Computed values

| Formula | Space group | Case | Theory | Remark | Result |
|---|---|---|---|---|---|
| gas-phase reaction AlH2(NHMe) → AlH + MeNH2 | - | - | CCSD(T)//PBE0-D3(BJ) | not checked against measurements | ΔrH(298 K) 212.3 kJ mol⁻¹ |
| transition state for gas-phase abstraction from SiH3N(CH3)2 by atomic hydrogen to give SiH3N(CH2)(CH3) and H2 | - | doublet path | ωB97X-D3(BJ) | - | imaginary frequency magnitude 1278 1/cm; Hirshfeld charge of the first reactant fragment 0.07 e; excess of spin-up over spin-down electrons on the first reactant's atoms 0.52 |
| cubic Au | Fm-3m | freestanding NW (wire axis ∥ [110], D = 0.48 nm), 3 atoms per repeat, 300 K, current along the wire | PBEsol + non-self-consistent spin-orbit coupling on rescaled r²SCAN geometries | not checked against measurements | ballistic conductance 3.00 G₀; ballistic Landauer conductance per cross-sectional area G/A 1.32 ×10¹⁵ S/m²; conductance per unit cross section relative to bulk in the ballistic limit 1.43; conductivity relative to bulk at the same constant relaxation time 1.20 |
| H2O adsorbed on fluorinated α-Al2O3(1-102), with 8.2 terminal F and 8.2 bridging F per nm² | - | coverage 0.82 per nm², intact | r²SCAN+rVV10 | not checked against measurements; the surface is metastable, as it has a lower form; a bond of the surface opens | adsorption energy, negative when adsorption is favourable -1.96 eV |
| β-Si3N4 (0001) facet functionalized with NH2 at 6.0/nm² and NH at 6.0/nm² | - | C atom (in C6H23HfN6Ti; bonded to 3 H and N; one of 6 alike) of the adsorbed product of the step Hf-N-H* + Ti(NMe2)4 → Hf-N-Ti(NMe2)3* + HNMe2 (earlier: HfCl4 binds at N-H and loses Cl as HCl, then NH3 replaces the grafted group's Cl with NH2, releasing HCl (three times)), coverage 0.67 per nm² | PBEsol ΔSCF on r²SCAN+rVV10 geometries | not checked against measurements; the product may have lower forms | shift in carbon 1s binding energy from that of carbon bonded to 3 H and N in gaseous tetrakis(dimethylamino)titanium -1.87 eV |
| the reaction SiF2I2* → SiF2I* + I* on Si-terminated NiSi2(111) | - | - | harmonic transition-state theory on RPBE//rev-vdW-DF2 | the reactant is unbound in this method, so this means little | log10 of the forward rate coefficient in s⁻¹ at 200 °C 7.5; log10 of the forward rate coefficient in s⁻¹ at 300 °C 8.4; log10 of the forward rate coefficient in s⁻¹ at 400 °C 9.0 |
| HfZrO4 | Pc | Ga on Hf's site next to a vacancy of O, polar orthorhombic phase, Hf and Zr in alternate (001) planes, charge +1, on the O site with 2 Hf at 2.04 to 2.14 Å and 1 Zr at 2.17 Å, atom: O with 1 Ga at 1.96 Å, 2 Zr at 2.20 to 2.33 Å and 1 Hf at 2.44 Å, 2.0 Å from the defect | HSE06 ΔSCF on r²SCAN geometries | such values missed their lab check | oxygen 1s core-electron binding energy minus its value at the same site in the defect-free lattice 0.21 eV; O 1s XPS chemical shift vs. the mean of all oxygen sites in the defect-free crystal 0.45 eV |
| wurtzite ZnO with Be on 4.17% of the cation sites | - | stress-free, one quasi-random Zn46Be2O48 cell, single domain | DFT (LDA) | not checked against measurements | elastic stiffness C11 225 GPa; elastic stiffness C12 138 GPa; elastic stiffness C13 123 GPa; elastic stiffness C33 246 GPa; elastic stiffness C44 40 GPa |
| tricarbonyl(1,3-cyclohexadiene)ruthenium adsorbed on bare β-Mo2N(001) | - | coverage 0.69 per nm², intact | rev-vdW-DF2 | the surface is metastable, as it has a lower form; at best metastable, as a reacted form is lower in r2SCAN+rVV10 | shortest adsorbate–surface C–Mo distance 2.17 Å |
| surface reaction H2(ad) → 2 H(ad) on Ru(10-15) with coadsorbed C2H5 (5.9 nm⁻²) | - | 1.35 nm² cell | harmonic transition-state theory on RPBE//rev-vdW-DF2 | the layer rearranges into a lower form than its reference; the barrier may be too high, as the path starts above the reactants' lowest state; counts from the reactant's rearranged layer; the top may be too high, as its layer is in a higher form than the reactant's; the search may have missed a lower arrangement of the layer | log10 of the reverse rate coefficient in s⁻¹ per surface site at 300 °C, for unit coverages of the reacting species -0.8 |
| InGaZnO4 (amorphous, quench rate = 270 K/ps) | - | In atom (with a share of the trapped electrons; neighbours O at 2.16, 2.19 and 2.19 Å; nearest metal In at 2.85 Å; 2.6 Å from the defect) at interstitial H (charge -1; as a hydroxyl; nearest metals Ga at 2.2 Å, In at 2.6 Å, In at 2.6 Å, Zn at 2.9 Å and In at 3.4 Å) | LAK on r²SCAN geometries | such values missed their lab check, which had only other elements; a learned potential made the glass; it may ionize in a larger cell; metals trap two of the electrons, and in HSE06 such forms are almost never as stable as charge +1 | QCC C_Q for In-115 260 MHz; ηQ 0.54 |
| Si(NH2)⁺ + NH2 + 2e⁻ channel in electron ionization of gas-phase Si(NH2)2 | - | - | PBE0-D3(BJ)//ωB97X-D3(BJ) | not checked against measurements | thermochemical threshold at 0 K 11.10 eV |